Simulation summary

A 2D form of lead monoxide (PbO) (No. 186) (1-layer slab) was studied in LDA, where its conduction band minimum below the vacuum level equals 2.57 eV.

A (100)-oriented surface of stannite Ag2CdGeSe4 (No. 121) (thickness t = 8.8 Å) was studied in PBEsol, where its conduction band minimum below the vacuum level equals 5.00 eV.

Within LDA, a (110)-oriented surface of rutile-type silicon dioxide (thickness t = 8.9 Å) is found to have a conduction band minimum below the vacuum level of 4.34 eV. Experiment gives SiO2 (amorphous) an electron affinity of 0.9 eV (298 K).

A neutral Se vacancy (site 7 of 8) in a sheet of Mo5Se8Te2 (30-atom cell) was studied in r2SCAN, where its conduction band minimum below the vacuum level equals 4.44 eV.

A (010)-oriented surface of GaAl3P2Sb2 (No. 8) (thickness t = 8.2 Å) was studied in HISS, where its conduction band minimum below the vacuum level equals 4.00 eV.

Within PBEsol, a (11-20) slab of HgZnS2 (~8 Å thick, indexed on the ordered crystal's axes, outermost S replaced by Se) is found to have a conduction band minimum below the vacuum level of 4.34 eV.

The (110) surface of BeGeAs2 (I-42d) (3.8 Å film) was studied in r2SCAN, where its conduction band minimum below the vacuum level equals 4.39 eV.

A 2D form of SnPtS3Se (No. 8) (2-layer slab) was studied in rVV10 (remark: doubtful), where its conduction band minimum below the vacuum level equals 5.19 eV.